Calculated properties

amorphous indium-gallium oxide (1:5 In:Ga), O atom (bonded to 3 Ga; 2.64 Å from the defect) at interstitial H (charge -1; as H on metal; nearest metals Ga at 1.6 Å, Ga at 2.0 Å, Ga at 2.4 Å, In at 3.1 Å and Ga at 3.2 Å) by r2SCAN (remark: such values missed their lab check; a learned potential made the glass; usually not the lowest form at this charge) -> ¹⁷O quadrupolar coupling constant C_Q 4.69 MHz, quadrupolar asymmetry parameter ηQ 0.50